Computed values

monoclinic HfO2 (space group P21/c), (001) surface, 5.3 Å film
functional: MACE-MPA-0 (machine-learned potential)
surface energy per unit area: 0.98 J m⁻²

ScTaGe4 (space group F222, no. 22), (110) slab, 8.8 Å thick film
functional: MACE-MPA-0 (machine-learned potential)
surface energy per unit area: 1.38 J m⁻²

AuInO2 (space group R-3m, no. 166), neutral gold on the indium site (Au_In), 28 atoms per supercell
functional: PBEsol
average DOS within approximately ±0.4 eV of the Fermi level: 0.283 states/eV per atom

ZrSiC2 (space group P63mc, no. 186), (11-20) slab, 8.2 Å thick film
functional: PBE
remark: doubtful: it includes the strain energy of another functional's geometry
surface energy per unit area: 1.13 J m⁻²

CuAlCl4 (space group P-42c, no. 112), tin incorporated on the aluminum sublattice (Sn_Al), substitution level 1/4
functional: PBEsol
lattice constant c: 10.28 Å
average distance from the impurity site to the 4 nearest atoms: 2.549 Å
ΔV/V (per-atom volumes): 5.889 %

Ba3Mn2O8 (space group R-3m, no. 166), iron incorporated on the manganese sublattice (Fe_Mn), substitution level 1/4
functional: PBEsol
lattice parameter a: 5.652 Å
lattice constant c: 21.29 Å
average distance from the impurity site to the 4 nearest atoms: 1.717 Å
ΔV/V (per-atom volumes): -0.028 %

Ga5AsSb4 (space group R3m)
functional: PET-OMAD-S (machine-learned potential)
E_f: -0.14 eV atom⁻¹

As3P (space group R-3m, no. 166), (10-11) slab, 16.2 Å thick film
functional: LDA
remark: doubtful: it includes the strain energy of another functional's geometry
surface energy per unit area: 0.42 J m⁻²